Calculated properties

Calculations on the (100) face of monoclinic MnMgRbCl6 (No. 5) (6.5 Å film) with DFT-HSE06 yield a net moment of 0.4 μB/atom.
Calculations on the (001) face of monoclinic Mo2W2V7 (No. 12) (5.7 Å film) with DFT-r2SCAN yield a density of states within about 0.2 eV of the Fermi level of 0.993 states/eV per atom.